{"compound": "CuGaSr2", "space_group": "No. 160", "method": "rev-vdW-DF2", "density [g/cm³]": 3.95, "energy above competing phases [meV/atom]": 24, "states at Fermi level [per eV per atom]": 0.81}
{"compound": "NiRhGe4", "space_group": "P4/mmm", "method": "r²SCAN", "density [g/cm³]": 7.79, "energy above competing phases [meV/atom]": 71, "cohesive energy [eV/atom]": 4.47, "states at Fermi level [per eV per atom]": 0.34}
{"compound": "Er2Ni2Sn", "space_group": "No. 127", "method": "PBEsol", "density [g/cm³]": 10.23, "states at Fermi level [per eV per atom]": 0.60}
{"compound": "C4NbTa4", "space_group": "No. 87", "method": "r²SCAN", "density [g/cm³]": 13.12, "energy above competing phases [meV/atom]": 11, "cohesive energy [eV/atom]": 8.34, "states at Fermi level [per eV per atom]": 0.33}
{"compound": "Al2Si4W3", "space_group": "No. 5", "method": "r²SCAN", "density [g/cm³]": 9.55, "energy above competing phases [meV/atom]": -1, "cohesive energy [eV/atom]": 5.81, "states at Fermi level [per eV per atom]": 0.37}
{"compound": "Al2CaGe2O8", "space_group": "No. 147", "method": "r²SCAN", "density [g/cm³]": 3.43, "energy above competing phases [meV/atom]": 42, "cohesive energy [eV/atom]": 5.72}
{"compound": "zinc-blende MgSe", "space_group": "F-43m", "method": "r2SCAN+rVV10", "density [g/cm³]": 3.29, "energy above competing phases [meV/atom]": 24, "cohesive energy [eV/atom]": 3.71, "measured": "MgSe (cubic): density = 4.2 g/cm³; MgSe (phase not stated): cohesive energy = 662 kJ/mol (heats of formation)"}
{"compound": "Ca6Al2O", "space_group": "C2/m", "method": "r²SCAN", "density [g/cm³]": 2.14, "energy above competing phases [meV/atom]": 52, "cohesive energy [eV/atom]": 3.31, "states at Fermi level [per eV per atom]": 0.37}
{"compound": "WRu2", "space_group": "I41/amd", "method": "r2SCAN+rVV10", "density [g/cm³]": 15.03, "energy above competing phases [meV/atom]": 57, "cohesive energy [eV/atom]": 7.25, "states at Fermi level [per eV per atom]": 0.71}
{"compound": "AsIn2S", "space_group": "No. 123", "method": "r²SCAN", "density [g/cm³]": 6.25, "energy above competing phases [meV/atom]": 109, "cohesive energy [eV/atom]": 3.09, "states at Fermi level [per eV per atom]": 0.23}
{"compound": "La2CuAu2", "space_group": "C2/m", "method": "r²SCAN", "density [g/cm³]": 9.88, "energy above competing phases [meV/atom]": 29, "cohesive energy [eV/atom]": 4.41, "states at Fermi level [per eV per atom]": 0.76}
{"compound": "Al2O7Si2", "space_group": "No. 14", "method": "r²SCAN", "density [g/cm³]": 3.22, "energy above competing phases [meV/atom]": 37, "cohesive energy [eV/atom]": 6.43, "measured": "Al2O7Si2 (metakaolinite): density = 2.6 g/cm³ (298 K)"}
{"compound": "V3CP", "space_group": "Cmcm", "method": "r²SCAN", "density [g/cm³]": 5.81, "energy above competing phases [meV/atom]": 11, "cohesive energy [eV/atom]": 5.80, "states at Fermi level [per eV per atom]": 0.69}
{"compound": "CsS3SiTl", "space_group": "No. 12", "method": "r2SCAN+rVV10", "density [g/cm³]": 4.33, "energy above competing phases [meV/atom]": -8, "cohesive energy [eV/atom]": 3.90}
{"compound": "Ir2Sn2Sr", "space_group": "No. 129", "method": "r2SCAN+rVV10", "density [g/cm³]": 10.73, "energy above competing phases [meV/atom]": -15, "cohesive energy [eV/atom]": 5.34, "states at Fermi level [per eV per atom]": 0.46}
{"compound": "Cs3F6Y", "space_group": "No. 139", "method": "rev-vdW-DF2", "density [g/cm³]": 3.96, "energy above competing phases [meV/atom]": 87}
{"compound": "As4BeGe2Zn", "space_group": "No. 82", "method": "r²SCAN", "density [g/cm³]": 5.09, "energy above competing phases [meV/atom]": 9, "cohesive energy [eV/atom]": 3.28}
{"compound": "MgP2Zn2", "space_group": "No. 164", "method": "r2SCAN+rVV10", "density [g/cm³]": 4.21, "energy above competing phases [meV/atom]": -36, "cohesive energy [eV/atom]": 2.94}
{"compound": "CNi2Ta4", "space_group": "No. 227", "method": "r²SCAN", "density [g/cm³]": 14.47, "energy above competing phases [meV/atom]": -4, "cohesive energy [eV/atom]": 7.43, "states at Fermi level [per eV per atom]": 0.88}
{"compound": "Heusler AlCu2Hf", "method": "r²SCAN", "density [g/cm³]": 9.45, "energy above competing phases [meV/atom]": 14, "cohesive energy [eV/atom]": 4.79, "states at Fermi level [per eV per atom]": 0.28}
{"compound": "DyNbO4", "space_group": "C2/c", "method": "r2SCAN0", "density [g/cm³]": 7.33, "energy above competing phases [meV/atom]": -122}
{"compound": "Ca2CuPt2", "space_group": "No. 71", "method": "r²SCAN", "density [g/cm³]": 8.74, "energy above competing phases [meV/atom]": -21, "cohesive energy [eV/atom]": 4.71, "states at Fermi level [per eV per atom]": 0.33}
{"compound": "AgMg2InS4", "space_group": "Pmn21", "method": "r²SCAN", "density [g/cm³]": 3.51, "energy above competing phases [meV/atom]": 14, "cohesive energy [eV/atom]": 3.68}
{"compound": "AsGe5Y8", "space_group": "No. 82", "method": "r²SCAN", "density [g/cm³]": 5.56, "energy above competing phases [meV/atom]": 28, "cohesive energy [eV/atom]": 5.04, "states at Fermi level [per eV per atom]": 0.78}
{"compound": "S4SeTe2Y4", "space_group": "No. 12", "method": "r2SCAN+rVV10", "density [g/cm³]": 4.66, "energy above competing phases [meV/atom]": 11, "cohesive energy [eV/atom]": 5.45}
{"compound": "NaAlH4", "space_group": "I41/a", "method": "optB86b-vdW", "density [g/cm³]": 1.32, "energy above competing phases [meV/atom]": -19, "measured": "density = 1.28 g/cm³ (tetragonal)"}
{"compound": "Magnéli phase tungsten violet oxide", "method": "r2SCAN+U", "density [g/cm³]": 7.66, "energy above competing phases [meV/atom]": 8, "states at Fermi level [per eV per atom]": 0.09, "measured": "density = 7.78 g/cm³ (γ-tungsten oxide (WO2.72), monoclinic, X-ray)"}
{"compound": "Ba2CuNi2", "space_group": "No. 166", "method": "r2SCAN+rVV10", "density [g/cm³]": 5.46, "energy above competing phases [meV/atom]": 3, "cohesive energy [eV/atom]": 3.68, "states at Fermi level [per eV per atom]": 0.63}
{"compound": "BaPb4Tl2", "space_group": "No. 12", "method": "r²SCAN", "density [g/cm³]": 9.70, "energy above competing phases [meV/atom]": 21, "cohesive energy [eV/atom]": 2.77, "states at Fermi level [per eV per atom]": 0.43}
{"compound": "KLiSe", "space_group": "No. 129", "method": "r²SCAN", "density [g/cm³]": 2.84, "energy above competing phases [meV/atom]": -48, "cohesive energy [eV/atom]": 3.06}
{"compound": "orthorhombic dicobalt silicide", "method": "r2SCAN+rVV10", "density [g/cm³]": 7.80, "energy above competing phases [meV/atom]": 3, "cohesive energy [eV/atom]": 5.27, "states at Fermi level [per eV per atom]": 0.48, "measured": "density = 7.42 g/cm³ (α (orthorhombic))"}
{"compound": "Ru2Si2Sm", "space_group": "No. 139", "method": "r²SCAN", "density [g/cm³]": 8.01, "energy above competing phases [meV/atom]": -174, "states at Fermi level [per eV per atom]": 0.42}